DFT results

r2SCAN molecular dynamics predicts that one impact of a neutral 50 eV Kr atom on pristine (-111) facet of m-HfO<sub>2</sub> (0 K slab, normal-incidence trajectory whose line lies 0.80 Å from O 1.2 Å under the top and 1.59 Å from Hf 1.2 Å under the top) (remark: one trajectory, not a mean) has a kinetic energy of all atoms neither sputtered nor reflected at the end of the run (561 fs) of 9.92 eV, a final potential energy gain after 561 fs of 15.04 eV and an energy dissipated by the damping representing the surrounding solid by the end of the 561 fs run of 23.69 eV.
r2SCAN molecular dynamics predicts that one impact of a neutral 75 eV Ar atom on clean Si(100)-p(2×2) with buckled dimers (impinging along the normal 0.1 Å from the centre of the widest gap in the top atoms, path 2.00 Å from Si at depth 1.4 Å and 0.10 Å from Si at depth 2.7 Å below the top, 0 K substrate) (remark: the slab is thin for this impact; one trajectory, not a mean) has a kinetic energy of all atoms neither sputtered nor reflected at the end of the run (686 fs) of 2.66 eV, a final potential energy gain after 686 fs of 10.48 eV and an energy dissipated by the damping representing the surrounding solid by the end of the 686 fs run of 12.51 eV.
r2SCAN molecular dynamics gives one impact of a neutral 25 eV He atom on rearranged amorphous Si<sub>3</sub>N<sub>4</sub> with F and NH (incident along the surface normal, on a trajectory passing 1.77 Å from the H atom 0.7 Å above the top and 1.30 Å from the N atom at the top, substrate at 0 K) (remark: one trajectory, not a mean; a learned potential made the glass) a kinetic energy of all atoms neither sputtered nor reflected at the end of the run (132 fs) of 5.27 eV, a final potential energy gain after 132 fs of 4.74 eV and an energy dissipated by the damping representing the surrounding solid by the end of the 132 fs run of 1.39 eV.
r2SCAN molecular dynamics predicts that one impact of a neutral 25 eV Ar atom on H-terminated Si<sub>0.5</sub>Ge<sub>0.5</sub>(100)-(2×1) (one H per dimer atom) (incident along the surface normal, aim point 0.1 Å from the topmost Si, trajectory 0.50 Å from H (1.4 Å above the top) and 0.10 Å from a top Si, T = 0 K) (remark: one trajectory, not a mean) has a kinetic energy of all atoms neither sputtered nor reflected at the end of the run (465 fs) of 5.30 eV, a final potential energy gain after 465 fs of 11.43 eV and an energy dissipated by the damping representing the surrounding solid by the end of the 465 fs run of 7.37 eV.
r2SCAN molecular dynamics gives one impact of a neutral 35 eV Ar atom on adsorbate-free MgO(100) (incident along the normal, aimed at a point 0.1 Å from the highest Mg atom, on a line that passes 0.10 Å from Mg at the top and 0.09 Å from O 2.1 Å below the top, slab at 0 K) (remark: the total energy wasn't well conserved; one trajectory, not a mean) a kinetic energy of all atoms neither sputtered nor reflected at the end of the run (238 fs) of 10.35 eV, a final potential energy gain after 238 fs of 9.98 eV and an energy dissipated by the damping representing the surrounding solid by the end of the 238 fs run of 12.44 eV.
r2SCAN molecular dynamics predicts that one impact of a neutral 15 eV Ar atom on free monolayer of h-BN (incident along the normal, aimed at a point 0.1 Å from the highest B atom, on a line that passes 0.10 Å from B at the top and 1.38 Å from N at the top, slab at 0 K) (remark: one trajectory, not a mean) has a kinetic energy of all atoms neither sputtered nor reflected at the end of the run (193 fs) of 7.09 eV, a final potential energy gain after 193 fs of 6.18 eV and an energy dissipated by the damping representing the surrounding solid by the end of the 193 fs run of 0.93 eV.